| formula | symmetry | functional | result |
|---|---|---|---|
| Ba2SrSnS4 | No. 74 | r²SCAN+rVV10 shifted to the HSE06 gap | n(0) 2.43; electronic part of the relative permittivity (εel) 5.90; index of refraction at 589 nm 2.62; double refraction at long wavelengths 0.028; refractive-index anisotropy at 589 nm 0.033; E_onset (direct absorption, α = 1/μm) 2.78 eV |
| KSrFeAmO6 | No. 216 | r²SCAN+U shifted to the HSE06 gap | n(0) 2.57; electronic part of the relative permittivity (εel) 6.58; index of refraction at 589 nm 2.39; E_onset (direct absorption, α = 1/μm) 1.84 eV; calculated blueshift of the absorption onset from the bandgap 0.22 eV; E_onset (direct absorption, α = 10/μm) 1.85 eV |
| Ca2CePuN4 | No. 10 | r²SCAN shifted to the HSE06 gap | n(0) 2.93; electronic part of the relative permittivity (εel) 8.57; index of refraction at 589 nm 3.53; double refraction at long wavelengths 0.500; refractive-index anisotropy at 589 nm 1.546; E_onset (direct absorption, α = 1/μm) 1.46 eV |
| Na2CuP4O12 | No. 15 | r²SCAN shifted to the HSE06 gap | n(0) 1.53; electronic part of the relative permittivity (εel) 2.34; index of refraction at 589 nm 1.54; double refraction at long wavelengths 0.047; refractive-index anisotropy at 589 nm 0.052; Abbe number 76 |